{"compound": "TaS₂H", "space_group": "R3m, No. 160", "system": "neutral hydrogen self-interstitial, 28-atom cell, from the pure elements", "method": "rev-vdW-DF2", "formation energy [eV]": 1.95}
{"compound": "Cd4S3Se", "space_group": "Pm", "system": "neutral S vacancy (site 3 of 3), 32-atom cell, from the pure elements", "method": "HSE06", "formation energy [eV]": 3.09}
{"compound": "Pd₃In₂S₂", "space_group": "R3̄m, No. 166", "system": "neutral vacancy on the sulfur sublattice, 28-atom cell, from the pure elements", "method": "MACE-MPA-0 (machine-learned potential)", "formation energy [eV]": 1.60}
{"compound": "ScCu₅Ga₇", "space_group": "C2, No. 5", "system": "neutral carbon interstitial defect, 26-atom cell, from the pure elements", "method": "vdW-DF2", "remark": "doubtful: it includes the strain energy of another functional's geometry", "formation energy [eV]": 3.21}
{"compound": "Cd₅ZnSTe₅", "space_group": "P3m1, No. 156", "system": "neutral sulfur antisite on the tellurium site (site 2 of 5), 36-atom cell, from the pure elements", "method": "GGA-PBEsol", "formation energy [eV]": -0.14}
{"compound": "MnFeAl₂", "space_group": "Cmcm, No. 63", "system": "neutral aluminum antisite on the iron site, 32-atom cell, from the pure elements", "method": "MACE-MPA-0 (machine-learned potential)", "remark": "doubtful", "formation energy [eV]": 0.78}
{"compound": "V₂MoCr", "space_group": "P4/mmm, No. 123", "system": "neutral vanadium antisite on the molybdenum site, 32-atom cell, from the pure elements", "method": "HSE06", "remark": "doubtful: it includes the strain energy of another functional's geometry", "formation energy [eV]": 0.20}
{"compound": "YSc₃Zn₈", "space_group": "P3m1, No. 156", "system": "neutral vacancy on the zinc sublattice (site 2 of 4), 36-atom cell, from the pure elements", "method": "r²SCAN", "formation energy [eV]": 1.87}
{"compound": "ordered Mg₀.₅Zn₀.₅Se", "space_group": "P3m1, No. 156", "system": "neutral vacancy on the selenium sublattice (site 4 of 6), 36-atom cell, from the pure elements", "method": "GGA-PBEsol", "formation energy [eV]": 3.66}
{"compound": "ScZr₄Se₈", "space_group": "R3̄m, No. 166", "system": "neutral scandium self-interstitial, 26-atom cell, from the pure elements", "method": "HSE06", "remark": "doubtful: it includes the strain energy of another functional's geometry", "formation energy [eV]": -1.55}
{"compound": "Ca₂Cu₃NiAs₄", "space_group": "P4̄m2, No. 115", "system": "neutral copper antisite on the calcium site, 30-atom cell, from the pure elements", "method": "GGA-PBEsol", "formation energy [eV]": 3.69}
{"compound": "Ni₈Cu₃", "space_group": "C2/m, No. 12", "system": "neutral copper antisite on the nickel site (next to 2 Cu and 10 Ni), 33-atom cell, Ni-rich", "method": "r²SCAN", "formation energy [eV]": -0.05}
{"compound": "Na₄FeO₃", "space_group": "Cc, No. 9", "system": "neutral vacancy on the sodium sublattice (site 4 of 4), 32-atom cell, from the pure elements", "method": "r²SCAN", "remark": "doubtful: the run may have ended in a false, metastable or unconverged electronic or spin state", "formation energy [eV]": 1.67}
{"compound": "Y₂Ni₃IrGe₄", "space_group": "P4̄m2, No. 115", "system": "neutral germanium antisite on the nickel site (4-fold site), 30-atom cell, from the pure elements", "method": "SevenNet-0 (machine-learned potential)", "formation energy [eV]": 1.01}
{"compound": "VGa₂O₄", "space_group": "Imma, No. 74", "system": "neutral vacancy on the oxygen sublattice (next to 2 Ga and 2 V), 28-atom cell, from the pure elements", "method": "r²SCAN", "formation energy [eV]": 4.40}
{"compound": "Mg₄PdAg₂Sn", "space_group": "R3̄m, No. 166", "system": "neutral tin antisite on the magnesium site (14-fold site), 32-atom cell, from the pure elements", "method": "GGA-PBEsol", "formation energy [eV]": 0.46}